Simulation summary

1. Al(111) (clean surface), ordered monolayer of the thiol C12H23F3S (R-SH → RS* + ½ H2, R = 12,12,12-trifluorododecyl): optB88-vdW on rev-vdW-DF2 geometries (remark: this kind of calculation missed its lab check) molecular areal density of lowest energy per molecule (candidates 3.63, 4.15 and 4.84) 3.63 molecules/nm²
2. SiIN(C(CH3)(NCH3))(CH3)* → Me-amd* + SiI* step on NiSi(010) (Ni/Si termination, axes b < a < c), Me-amd: N,N'-dimethylacetamidinate: harmonic transition-state theory on r²SCAN+rVV10//rev-vdW-DF2 (remark: the same calculation in rev-vdW-DF2 missed its lab check on barriers; the barrier may be too low, as DFT didn't follow the whole path) log10 of the forward rate constant in s⁻¹ at 200 °C 9.8, log10 of the forward rate constant in s⁻¹ at 300 °C 10.2, log10 of the forward rate constant in s⁻¹ at 400 °C 10.5, 300 °C reverse rate constant per site at unit coverages, log10(k/s⁻¹) 4.7
3. C (carbon) (Fd-3m), O–Be complex (OC–BeC), defect charge -1, Cs point symmetry: HSE06 at r²SCAN's lattice average distance between the defect O atom and 2 neighboring C atoms 1.446 angstrom, Be-O bond distance at the defect site 1.619 angstrom
4. amorphous InGaZnO4, O atom (bonded to 1 Ga and 2 Zn; 2.99 Å from the defect) at an O vacancy with one H 2.1 Å away (charge -1; as H on metal; the missing O was bonded to 1 Ga and 2 Zn; the metals nearest to the vacant site are Zn at 1.4 Å, Ga at 1.6 Å, Zn at 2.8 Å, Zn at 3.4 Å and Zn at 3.6 Å): HSE06 on r²SCAN geometries (remark: such values missed their lab check; a learned potential made the glass; metals trap two of the electrons, and in HSE06 such forms are almost never as stable as charge +1) ¹⁷O quadrupolar coupling constant C_Q 4.31 MHz
5. Nb(110) (clean surface), ordered monolayer of the thiol C12H26S (R-SH → RS* + ½ H2, R = dodecyl), areal density 4.34 nm⁻², 1-molecule supercell: rev-vdW-DF2 (remark: not checked against measurements) energy change per molecule on reaction of the gas with the uncoated surface (negative if energy is released) -3.69 eV, areal reaction energy ΔE/A (uncoated surface and gas as reference, ΔE < 0 favorable) -16.0 eV/nm², work function of the bare surface 4.68 eV
6. hafnon (hafnium orthosilicate), H–Si complex (H_{i}–Si_{Hf}), charge-state-specific ground-state geometry: DD-r²SCAN (remark: not checked against measurements) ε(2+/+) − E_v 1.07 eV, d(E_T − E_V)/dp, +2/+1 level -10 meV/GPa, pressure coefficient of the energy separation from the (+2/+1) level up to the CBM 34 meV/GPa
7. Ti3SiC2 (titanium silicocarbide) (P63/mmc), vacancy-mediated Ga diffusion, replacing silicon, with a silicon-site vacancy as its partner: r2SCAN (remark: not checked against measurements; activation energies built on it missed their lab check) migration barrier within the (001) plane 0.86 eV, E_saddle,max (solute hops) − E_min (solute–vacancy pair) 0.86 eV
8. ZB gallium(III) arsenide, C interstitial (C_{i}), neutral charge state, spin magnetic moment 2 μ_B: HSE06 (remark: its small supercell probably lowers the symmetry; from a small supercell, whose images affect the defect strongly) closest C···As contact distance among As atoms adjacent to C or to its site before relaxation 1.83 angstrom, distance r(C–Ga) to the 2 nearest Ga atoms adjacent to C or to its site before relaxation 1.97 angstrom
9. adsorbed Si atom on the Pd(111) surface, Si coverage 1.7 atoms/nm², lowest-energy site: BEEF-vdW on rescaled rev-vdW-DF2 geometries (remark: the same calculation in rev-vdW-DF2 missed its lab check on pure metals) energy of Si(s) → adsorbed Si, negative if exothermic -1.11 eV
10. single P adatom on the bare Ti termination of TiN(111): transition-state theory on r²SCAN+rVV10 with rev-vdW-DF2's prefactor (remark: this method missed its lab check on barriers; the program warned about an electronic state; the slab's magnetism may be an artefact) surface-diffusion hop rate per path, lowest-barrier direction, 25 °C 3.7e+08 s⁻¹, surface-diffusion hop rate per path, lowest-barrier direction, 100 °C 2.7e+09 s⁻¹, surface-diffusion hop rate per path, lowest-barrier direction, 250 °C 2.6e+10 s⁻¹, surface-diffusion hop rate per path, lowest-barrier direction, 400 °C 9.1e+10 s⁻¹
11. θ-Al2O3 (C2/m), vacancy of Al, on the Al site with 4 O neighbours at a mean 1.77 Å, net spin 3 μB at charge +2 and 2 μB at charge +1: DD-r²SCAN (remark: the same atoms are lower as another defect; the spin is unsure; such values missed their lab check) reorganisation energy λ for q = +2, starting at the q = +1 equilibrium geometry 1.46 eV, electron–phonon coupling strength (Huang–Rhys factor) in charge state +2, from the geometry of charge state +1 24, effective phonon energy ħΩ in charge state +2, along the +2/+1 configuration coordinate 53 meV, reorganisation energy λ for q = +1, starting at the q = +2 equilibrium geometry 1.82 eV, electron–phonon coupling strength (Huang–Rhys factor) in charge state +1, from the geometry of charge state +2 29, effective phonon energy ħΩ in charge state +1, along the +2/+1 configuration coordinate 57 meV
12. aqueous cleavage of the Si-N bond of Si(OSi(OH)3)(OH)2-NHSiH3 (a cluster model of nitride with silica on it) by water (helped by NH3), microsolvated by 3 extra waters, 1 mol/L etchant, associative route: r²SCAN-D4/SMD//B3LYP-D4 (remark: this method missed its lab check; the change with temperature is unreliable; ωB97M-V's Si-N barriers are far below those from measured etch rates) log10 k (Eyring, per bond, k in s⁻¹, 80 °C, 1 M etchant) 4.9
13. β-PbF2(111), reaction Pb* + F* + Zn(C2H5)2(g) → Pb(C2H5)* + ZnF(C2H5)(g) at a top Pb atom (originally bonded to 7 F), 1.35 nm² cell: ωB97M-V//r²SCAN+rVV10 (remark: not checked against measurements; may include a rearrangement of the surface) ΔE of ligand uptake 0.99 eV
14. transport of a substitutional S atom with an accompanying vacancy on the Al sublattice along the Σ3 (112)[1-10] symmetric tilt grain boundary of CsCl-prototype NiAl: PBEsol (remark: not checked against measurements; may depend on the cell's width; the defect's lowest form includes an antisite, and might come apart; a path might leave an antisite behind; a lower path may exist) migration barrier E_m, [1-10] direction 2.06 eV, migration barrier E_m, [11-1] direction 2.19 eV, lowest activation energy for migration along the boundary minus that in the bulk -0.12 eV, migration barrier in the easiest direction minus the bulk's, plus the segregation energy -0.81 eV
15. acid hydrolysis of the In–P bond in the InP cluster model InCl2(H2O)-PH2 by aqueous H3O⁺, 1 M etchant, +3 explicit H2O, hydrolytic cleavage: B3LYP-D4/C-PCM (remark: this method missed its lab check; the metal has fewer neighbors than in many solids, so may react far more easily than its film; the metal may hold too few waters; ωB97M-V's barriers on metals are below measured ones) free energy difference at 25 °C between the two points that fix the ωB97M-V barrier (upper minus lower) 60.5 kJ mol⁻¹
16. rutile GeO2:Ta (P42/mnm) with Ta_Ge on 6.25% of Ge sites, 2.2×10²¹ cm⁻³, without spin-orbit coupling, periodic arrangement of neutral dopant atoms, undoped bulk r2SCAN cell dimensions: TASK on r²SCAN geometries (remark: not checked against measurements; one dopant per cell can't show mixed charge states) number of free carriers per dopant atom in the host bands 0.00
17. regular Zr-O bond near the interface of orthorhombic Hf0.5Zr0.5O2(100) on amorphous SiO2, 0.6 Å into the orthorhombic Hf0.5Zr0.5O2 from interface 1, total charge 0, reaction: Zr-O + H2 → Zr-H + H-O: RPBE (remark: one path at one site in one model; not checked against measurements) E_IS − E(site⁰) − E(H2, gas) 0.45 eV, relative energy of the transition state (zero: separated neutral site and H2 gas molecule) 2.14 eV, ΔE_FS vs. neutral site + H2(g) 1.37 eV
18. third transition state in the aqueous cleavage of the Hf-O bond of Hf(OH)3-OY(OH)2(H2O) (a cluster model of doped or mixed HfO2) by H2O2 (keeping its O-O bond), 3 further explicit waters, etchant at 1 mol/L, a path on which the metal first binds the new group; at this point: Hf-O breaks: B3LYP-D4/C-PCM Hf(central)–O(leaving) bond length 3.215 angstrom, unsigned wavenumber of the imaginary mode 64 cm^-1
19. amorphous ternary oxide containing gallium and zinc in a mole ratio of 1 to 2, O atom (bonded to 2 Ga and 1 Zn; 3.29 Å from the defect) at interstitial H (charge +1; as a hydroxyl; nearest metals Ga at 2.5 Å, Zn at 2.5 Å, Zn at 2.8 Å, Ga at 3.0 Å and Zn at 3.3 Å): r2SCAN (remark: such values missed their lab check; a learned potential made the glass; includes a lasting rearrangement of the glass) ¹⁷O quadrupolar coupling constant C_Q 4.97 MHz, quadrupolar asymmetry parameter η_Q 0.56
20. Ga dangling bond (backed by two As and one O) with Si in place of the Ga near the interface of Al2O3 on Ga-terminated GaAs(001), GaAs side, 0.7 Å from interface 1, i.e. the upper (001) face of GaAs with cation termination meeting Al2O3: TASK (remark: one site in one model; the defect moves or rebonds away from this site; the same calculation in HSE06 missed its lab check) Fermi level position above the GaAs VBM where the stable charge state changes between +2 and +1 0.11 eV
21. SiH2I2* dissociating to SiH2I* and I* on δ-Ni2Si(100) (b < a < c), Ni-terminated and precovered with 22.9 Ni/nm², slab area 1.05 × 10⁻¹⁴ cm² per cell: rev-vdW-DF2 (remark: this method missed its lab check on clean surfaces' barriers; it may split as it lands; the saddle is mainly another motion than the bond's breaking; further bonds break past the saddle) forward activation barrier from the adsorbed reactant 0.05 eV
22. gaseous SnF(hmds), name: (bis(trimethylsilyl)amido)fluorotin: binary-encounter-Bethe (BEB) theory on Hartree-Fock orbitals with an ωB97M-V threshold (remark: not checked against measurements) total cross section for ionization by electron impact at 70 eV 29.3 Å², total cross section for ionization by electron impact at 100 eV 28.4 Å², total cross section for ionization by electron impact at 200 eV 22.4 Å², total cross section for ionization by electron impact at 500 eV 13.1 Å², total cross section for ionization by electron impact at 1000 eV 7.90 Å²
23. bilayer of H-WSeTe (Se-W-Te from the bottom) on H-WSeTe (Te-W-Se from the bottom) in AbA AbA stacking, bottom-up stacking notation, uppercase anions: HSE06-D3(BJ) on r²SCAN+rVV10 geometries (remark: not checked against measurements; sensitive to the layer spacing, which this method didn't relax) relative stacking energy (AbA BcB set to zero) 161.81 meV per unit cell
24. amorphous In-Zn oxide (In:Zn = 1:1), Zn atom (bonded to 4 O at 1.95 to 2.00 Å) (the lower in coupling of 2 such), defect-free, quenched sample 7: LAK on r²SCAN geometries (remark: such values missed their lab check; a learned potential made the glass) ⁶⁷Zn C_Q -8.9 MHz